DFT results

At the HSE06 level, a Ta_i center in monoclinic hafnium dioxide (spin-1/2 center with charge +2 and roughly C1 symmetry) shows a combined contribution of all hafnium atoms to the net spin magnetisation of 0.23 electrons, a combined contribution of all oxygen atoms to the net spin magnetisation of 0.27 electrons and a combined contribution of all tantalum atoms to the net spin magnetisation of 0.50 electrons.